{"compound": "CoCuAl", "space_group": "I4mm", "method": "PBE", "remark": "without LO-TO splitting", "maximum zone-center phonon frequency (no LO-TO splitting) [cm-1]": 313}
{"compound": "Hg5SeTe4", "space_group": "Cm", "method": "MACE-MPA-0 (machine-learned potential)", "remark": "without LO-TO splitting", "maximum zone-center phonon frequency (no LO-TO splitting) [cm-1]": 140}